Computed values

Sb0.29S0.24Se0.24Ge0.23 glass
functional: r2SCAN+rVV10
remark: a learned potential made the glass; its conductivities tend to be high
Cahill minimum lattice thermal conductivity at 300 K: 0.32 W/(m·K)
high-temperature minimum thermal conductivity (Cahill model): 0.32 W/(m·K)
P-wave velocity V_P: 2.58 km/s
transverse speed of sound: 1.40 km/s

Ge0.35Sb0.35Se0.3 glass
functional: r2SCAN with HSE06's shift
remark: a learned potential made the glass
refractive index at 1550 nm: 4.767

amorphous Si50Mg32B18 oxynitride with 6% N
functional: r²SCAN
remark: a learned potential made the glass
dielectric constant κ (static): 6.005

O-La-Al glass (20 at.% La and 20 at.% Al, balance O), aluminum-site tungsten, mean over sites
functional: r²SCAN
remark: the same calculation in HSE06 failed its lab check; a learned potential made the glass
(3+/2+) CTL above the VBM: 1.87 eV
(2+/+) CTL above the VBM: 2.47 eV
(+/0) CTL above the VBM: 2.76 eV
(0/−) CTL above the VBM: 3.38 eV
(2+/0) CTL above the VBM: 2.61 eV

amorphous Sn80In20 oxide
functional: r2SCAN+rVV10
remark: a learned potential made the glass
harmonic phonon specific heat at 500 K: 0.436 J/(g K)
harmonic phonon specific heat at 600 K: 0.450 J/(g K)

Ca0.36Al0.33Si0.31O1.48 glass
functional: r2SCAN+rVV10
remark: a learned potential made the glass
harmonic phonon specific heat at 500 K: 0.930 J/(g K)
harmonic phonon specific heat at 600 K: 0.976 J/(g K)

amorphous Zr94Sc6 oxide
functional: r2SCAN+rVV10
remark: a learned potential made the glass; this method failed its lab check; its conductivities tend to be low
vibrational thermal conductivity at 600 K in the Allen–Feldman model: 1.23 W/(m·K)

Hf0.63Si0.31Al0.06O1.97 glass
functional: r2SCAN with HSE06's shift
remark: a learned potential made the glass
calculated Tauc optical gap: 5.908 eV
refractive index at 633 nm: 1.864